r²SCAN on r²SCAN+rVV10 geometries predicts that a C atom (in C4H12NOSi; bonded to 2 H, N and C; one of 2 alike) of the adsorbed product of the step O-SiH2(NEt2)* + N2O → O-SiH(NEt2)(OH)* + N2 (earlier: SiH2(NEt2)2 binds at O-H and loses NEt2 as HNEt2) on α-cristobalite SiO2(101) with 4.9 Q³ silanols/nm² (surface coverage 0.61 nm⁻²) (remark: the product may have lower forms) has a ground-state q_Bader(C) of 0.34 e, a final-state Bader charge of C, including the core-hole charge of -0.74 e, a screening electrons gained by the adsorbate with the core hole (Bader count, which overstates charge transfer) of 0.07 and an initial-state C 1s CLS range over like atoms (max − min) of 0.27 eV.